Simulation summary

Formula; Symmetry; Case; Theory; Remark; Result
SnZrSe4; P-3m1; -; rev-vdW-DF2; -; theoretical band gap 0.25 eV
spinel In2ZnO4; Fd-3m, No. 227; (001) in-plane biaxial strain of -1%; MACE-MPA-0 (machine-learned potential); -; "E(ε) − E(0) 1.529 meV/atom; average in-plane stress (σxx + σyy)/2 (tensile > 0) -1.863 GPa"
ZnNaAs; P4/nmm, No. 129; -; PBE; -; theoretical band gap 0.36 eV
Al2Ga3N4As; R3m, No. 160; -; PET-OMAD-S (machine-learned potential); without LO-TO splitting; highest phonon wavenumber at q = 0 (without LO–TO splitting) 732 cm-1
ordered Ba0.5Sr0.5MoO3; P4/mmm, No. 123; (001) in-plane biaxial strain of -3.6%; SCAN; -; electronic DOS in a window of about ±0.2 eV centered on the Fermi energy 0.342 states/eV per atom
Mn3Mg2LiO8; R3m, No. 160; under 15 GPa pressure; r2SCAN; -; "electronic DOS in a window of about ±0.4 eV centered on the Fermi energy 0.177 states/eV per atom; degree of spin polarisation around EF -87.30 %; largest local magnetic moment (spin contribution) 2.505 Bohr magnetons"
ordered Mg0.2Cd0.4Zn0.4S; R3m, No. 160; -; PBE; -; average electron effective mass 0.16 m_e
HfTi2VO8; P2; +2% uniaxial strain along [010]; LDA; -; "maximum first-shell V–neighbour separation r_max 1.940 Å; average transverse strain -0.849 %"
Hf3S4Se2; P-3m1, No. 164; ordered P-3m1 structure with 33% unlike-atom pairs; PBE+D3(BJ); -; "length of lattice vector a 3.643 Å; c lattice constant 17.57 Å; density ρ 6.758 g/cm^3; average nearest-neighbour interatomic distance 2.569 Å"
TiHgK2Te4; I-42m, No. 121; (001) in-plane biaxial strain of -3%; PBE; -; ε⊥ (normal to the (001) plane) 1.638 %
NiCoFe2; I4/mmm, No. 139; -; EAM (force field); -; "elastic stiffness coefficient c44 97.00 GPa; Poisson's ratio (Voigt–Reuss–Hill average) 0.354; polycrystalline longitudinal sound velocity 4.893 km/s; transverse elastic wave velocity in the polycrystal 2.327 km/s; Debye temperature ΘD from the average sound velocity 346.6 K"
MoMgPb2O6; C2/m, No. 12; -; revPBE+U; -; average electron effective mass 1.11 m_e